Simulation summary

## Cs2MnF2Cl4 (I4/mmm)
r²SCAN+rVV10 results
remark: doubtful
hole effective mass m$_h$* harmonically averaged over directions: 1.831 m0

## Mo-Al compound Mo$_2$Al (#164)
r2SCAN meta-GGA results
average DOS within approximately ±0.2 eV of the Fermi level: 0.469 states/eV per atom
⟨v$_F$⟩: 6.301 10⁵ m/s

## MgCdSSe (P3m1), (11-20) surface, 10.4 Å film
HSE12 results
computed E$_g$ (direct): 3.510 eV

## Hf3GeO8 (P2/m), neutral H interstitial, 24-atom cell, from the pure elements
r²SCAN+rVV10 results
remark: doubtful: it includes the strain energy of another functional's geometry
formation enthalpy: 1.5 eV

## AuTlBr4 (C2/m), Ga substituting for Tl, 20% Ga
r²SCAN+rVV10 results
lattice constant a: 7.680 Å
b: 12.89 Å
unit-cell parameter c: 4.131 Å
average distance from the dopant site to its 8 nearest neighbors: 3.301 Å
volume change per atom: -1.014 %

## alpha-Sn (Fd-3m), Rh substituting for Sn, 1 in 32
r2SCAN meta-GGA results
substitution energy E$_{sub}$: 1.0 eV

## manganese iron bromide MnFeBr$_4$ (#166)
r2SCAN meta-GGA results
highest spin moment of any atom: 4.598 μ_B

## Mo$_2$AsP (#187), neutral Mo on the As site ($\mathrm{Mo_{As}}$), vs. pure elements, 36 atoms/cell
r²SCAN+D3(BJ)-ATM results
formation enthalpy: 4.0 eV